Simulation summary

SnLa6P2Se3 (P-1), neutral vacancy on the P sublattice, 36-atom cell, from the pure elements by AM05 (remark: doubtful: it includes the strain energy of another functional's geometry) → defect formation energy 4.02 eV
GaSc4YN6 (P2/m), neutral vacancy on the N sublattice (site 3 of 4), 24-atom cell, from the pure elements by PET-OMAD-S+D3(BJ) (machine-learned potential) → defect formation energy 4.54 eV
InAu2AgSb2 (P-4m2), neutral vacancy on the Sb sublattice (site 2 of 2), 24-atom cell, from the pure elements by GGA-PBEsol → defect formation energy 1.10 eV
Pb4GeTe5 (C2/m), neutral vacancy on the Te sublattice (site 2 of 3), 30-atom cell, from the pure elements by MS2 → defect formation energy 2.12 eV